Simulation summary

r2SCAN+rVV10 gives a Bi adatom on Re(0001) a distance to the nearest Re atom (at the easiest hop's saddle) of 2.75 Å, a height above the clean surface's outermost atom (at the easiest hop's saddle) of 2.34 Å, a Bader charge (at the easiest hop's saddle) of 0.10 e and a magnitude of its Hirshfeld spin moment (at the easiest hop's saddle) of 0.00 μB.